First-principles data

crystal	space group	functional	magnetic moment per atom [μB/atom]
Sr2VMoO6	No. 139	r2SCAN+U	0.00